Calculated properties

In experiments on unstrained AlN (P63mc), the electron mobility is 426 cm²/(V s). In experiments on unstrained AlN (wurtzite, P63mc), the hole mobility is 14 cm²/(V s) (highest value). PBEsol on HSE06 bands + spin-orbit coupling predicts that AlN (shear strain of +1.5% between the [1-100] and [11-20] directions) has an electron mobility at 300 K (mean over directions) of 841.4 cm²/(V s) and a hole mobility at 300 K (mean over directions) of 71.04 cm²/(V s).